Computed values

Os3Al2Ge3 (P-4n2), (100) surface / r²SCAN / work function 4.70 eV
monoclinic Ni3Se4, (001) face / r²SCAN+rVV10 / work function 5.60 eV
tetragonal Tb2InGe2 (P4/mbm), (210) face / r²SCAN / work function 3.94 eV
hexagonal PaB12 (P6_3/mmc), (11-22) face / r²SCAN / work function 4.73 eV
tetragonal DyPaNi2B8 (I4/mmm), (111) face, spin-restricted / r²SCAN / work function 4.10 eV
W7N (I4/m), (103) surface / r²SCAN / work function 4.19 eV
cubic RhCuAl2 (Fm-3m), (211) face / r²SCAN / work function 4.49 eV
orthorhombic Sc3ZnAl7Ge (Cmcm), (010) face / r²SCAN / work function 3.27 eV
cubic Ru3Ge4As3 (Im-3m), (211) face / r²SCAN / work function 4.75 eV
orthorhombic BiSc5Se4 (Immm), (105) face / r²SCAN / work function 3.10 eV
orthorhombic Na7Ca2Pd (Cmcm), (131) face / r²SCAN / work function 2.85 eV
tetragonal YGe2 (I4_1/amd), (107) face / GGA-PBEsol / work function 4.02 eV
tetragonal Sc2Ti2WIn (P4/mmm), (110) face / GGA-PBEsol / work function 4.08 eV
hexagonal Hf5Si3B (P6_3/mcm), (0001) face / r²SCAN / work function 3.44 eV
CrB-type YGe, (101) face / r²SCAN / work function 3.65 eV
orthorhombic Ca2YC6 (Immm), (130) face / r²SCAN / work function 2.71 eV
rhombohedral AgGaAl2 (R-3m), (01-12) face / r²SCAN+rVV10 / work function 4.34 eV
cubic ScTiN2 (Fd-3m), (100) face / r²SCAN / work function 2.44 eV
monoclinic ZrO (C2/m), (010) face / r²SCAN / work function 2.52 eV
Heusler Co2MnSi, (210) face / r²SCAN / work function 4.23 eV
CoRhP (F-43m), (110) surface, no spin / r²SCAN / work function 4.74 eV
tetragonal ThBi2 (P4/nmm), (001) face / r²SCAN+rVV10 / work function 4.71 eV
tetragonal Mo10Re3Al (P4/mmm), (001) face / r²SCAN / work function 4.28 eV
cubic Sc3WN (Pm-3m), (210) face / r²SCAN / work function 3.26 eV